Hf4Fe3Co (Pmmm, no. 47) by DFT-LDA => mean density of states in a window of roughly ±0.2 eV centred on EF 0.753 states/eV per atom, largest single-site spin moment (m_max) 0.000 μB
Ni6BBi2 (Fm-3m, no. 225) by GGA-PBEsol => mean density of states in a window of roughly ±0.2 eV centred on EF 0.869 states/eV per atom, G_VRH 26.92 GPa, aggregate Young's modulus Y (VRH) 76.41 GPa, single-crystal elastic constant C11 211.4 GPa, single-crystal elastic constant C12 130.1 GPa, single-crystal elastic constant C44 20.31 GPa
Fe4IrGa5 (P4/mmm, no. 123) by DFT-LDA => mean density of states in a window of roughly ±0.2 eV centred on EF 0.889 states/eV per atom, spin polarization near EF -58.93 %, largest single-site spin moment (m_max) 0.694 μB
HfWSi (P-62m, no. 189) by DFT-LDA => mean density of states in a window of roughly ±0.2 eV centred on EF 0.959 states/eV per atom
CaIr5 (P6/mmm, no. 191) by PBEsol+SOC => mean density of states in a window of roughly ±0.2 eV centred on EF 1.286 states/eV per atom
RhCo7 (Fm-3m, no. 225), ε_biax = +4.5% in the (001) plane, all other strains zero by GGA-PBEsol => mean density of states in a window of roughly ±0.2 eV centred on EF 1.283 states/eV per atom, spin polarization near EF -71.44 %, largest single-site spin moment (m_max) 1.824 μB, magneto-crystalline anisotropy energy per atom (positive values indicate an easy axis) -0.057 meV/atom, magneto-crystalline anisotropy energy (MAE) per volume (positive values favour an easy axis) -0.770 MJ/m³, orbital moment m_orb of the most strongly magnetic element 0.085 μB
Ca2Au5Al2 (P4/mmm, no. 123), +1% biaxial strain parallel to (100) by r²SCAN (remark: doubtful) => mean density of states in a window of roughly ±0.2 eV centred on EF 0.413 states/eV per atom
MoW6Al (P4/mmm) by rSCAN => mean density of states in a window of roughly ±0.2 eV centred on EF 0.548 states/eV per atom
Rh3PtCu4 (P2/m, no. 10), at p = 8 GPa by BLYP => mean density of states in a window of roughly ±0.2 eV centred on EF 0.835 states/eV per atom
Y5Cu4Ga (P4/mmm, no. 123), uniaxial strain ∥ [001]: +2.4%, transverse dimensions constant by GGA-PBEsol => mean density of states in a window of roughly ±0.2 eV centred on EF 0.646 states/eV per atom, uniaxial stress (+ tensile, − compressive) 2.952 GPa
Ti2MnIr2PdAl2 (P-4m2), +2.4% biaxial strain in the (001) plane by WC => mean density of states in a window of roughly ±0.2 eV centred on EF 0.372 states/eV per atom
TiCo2NiSi5 (P3m1, no. 156) by SCAN => mean density of states in a window of roughly ±0.2 eV centred on EF 0.362 states/eV per atom
Ba2Au2Sn (C2/c, no. 15) by HSE => mean density of states in a window of roughly ±0.2 eV centred on EF 0.185 states/eV per atom
InAl2NSb2 (Cm, no. 8) by GGA-PBEsol => mean density of states in a window of roughly ±0.2 eV centred on EF 0.212 states/eV per atom
Ru2Al3 (I4/mmm), -1.5% biaxial strain in the (001) plane by revTPSS => mean density of states in a window of roughly ±0.2 eV centred on EF 0.280 states/eV per atom
FePd4Si2 (R-3m, no. 166), lattice parameters set to FeRh4Si2 values by GGA-PBEsol => mean density of states in a window of roughly ±0.2 eV centred on EF 0.658 states/eV per atom, spin polarization near EF -49.71 %, largest single-site spin moment (m_max) 2.568 μB, magneto-crystalline anisotropy energy per atom (positive values indicate an easy axis) 0.096 meV/atom, magneto-crystalline anisotropy energy (MAE) per volume (positive values favour an easy axis) 1.139 MJ/m³, orbital moment m_orb of the most strongly magnetic element 0.114 μB